We ran DFT (PBE) on Sc2InGaN4 [I4/mmm] (+3% biaxial strain in the (001) plane, other dimensions held) and found that its mean distance to the nearest neighbour is 2.215 Å, its shortest distance from N to its first shell of neighbours is 2.124 Å and its longest distance from N to its first shell of neighbours is 2.387 Å.
We ran DFT (PBE) on Sn2CdS3 [P-3m1] (on the lattice of Sn2GeS3) and found that its mean distance to the nearest neighbour is 2.835 Å and its mean distance from the Cd site to its 6 nearest neighbours is 2.774 Å.